LDA run on BaCaPb(100) surface [P4/nmm, No. 129], slab thickness = 10.5 Å finished: electron affinity = 2.6 eV
HSE06+D3(BJ) run on SnAs [R3m, No. 160], sheet, thickness 1 layer finished: electron affinity = 3.9 eV
WC run on CsNa₂F₃(010) surface [Immm, No. 71], slab thickness = 11.4 Å finished: electron affinity = 1.0 eV
PBEsol run on CsKAgSb(110) surface [Ama2, No. 40], slab thickness = 5.1 Å finished: electron affinity = 2.0 eV
r2SCAN run on Fr2NaAlCl6 [Fm-3m], (110) surface, 7.3 Å film finished: electron affinity = 2.2 eV
r2SCAN run on Y₂GeAs(001) surface [Cmcm, No. 63], slab thickness = 4.0 Å finished: electron affinity = 2.9 eV
HSE06 run on Ga₂SSeTe(010) surface [Cm, No. 8], slab thickness = 3.9 Å finished: electron affinity = 3.2 eV
LDA run on Ag₂SiS₃(100) surface [Cmc2₁, No. 36], slab thickness = 11.4 Å finished: electron affinity = 4.3 eV
LDA run on GaAlNP(110) surface [Pmc2₁, No. 26], slab thickness = 15.2 Å finished: electron affinity = 4.4 eV
r2SCAN run on In₃Al₂N₂P₃(100) surface [Imm2, No. 44], slab thickness = 7.5 Å finished: electron affinity = 4.3 eV
TASK run on ordered W₀.₆Mo₀.₄S₁.₂Se₀.₈ [Cm, No. 8], sheet, thickness of 2 layers finished: electron affinity = 3.8 eV
PBEsol run on CsBH₄, (001) film, about 14 Å thick, orientation given in the ordered crystal's axes, with fluorine in place of the outermost hydrogen finished: electron affinity = 1.4 eV
LDA run on W2STe3 [Pm], sheet, 1 layer (remark: doubtful) finished: electron affinity = 4.9 eV
LDA run on CdClI [P21/m], sheet, 2 layers finished: electron affinity = 4.2 eV
EV93 run on Cd4HgSTe4 [R3m], (11-20) surface, 4.5 Å film finished: electron affinity = 3.1 eV
r²SCAN+rVV10 run on CrSCl [P3m1, No. 156], sheet, thickness of 3 layers (remark: doubtful) finished: electron affinity = 6.4 eV
r²SCAN+rVV10 run on MnIrCl₆ [C2, No. 5], sheet, thickness of 2 layers finished: electron affinity = 6.5 eV
r²SCAN+D4 run on LiO(112̄0) surface [P6̄m2, No. 187], slab thickness = 7.8 Å finished: electron affinity = 2.3 eV
r2SCAN run on CaMgS₂(001) surface [Cmcm, No. 63], slab thickness = 16.4 Å finished: electron affinity = 1.7 eV
HSE06 run on CuHgSI [Pna21], (010) surface, 8.3 Å film finished: electron affinity = 3.9 eV
MS1 run on CrBO4 [I-4], (100) surface, 4.6 Å film finished: electron affinity = 6.5 eV
v2-sregTM run on In3Ga2P5 [I-4m2], (100) surface, 6.0 Å film finished: electron affinity = 4.8 eV
PBEsol run on BiF₂Cl(001) surface [Cmcm, No. 63], slab thickness = 10.8 Å finished: electron affinity = 4.5 eV
HSE03 run on MgHfN₂(101̄0) surface [R3̄m, No. 166], slab thickness = 5.5 Å finished: electron affinity = 4.0 eV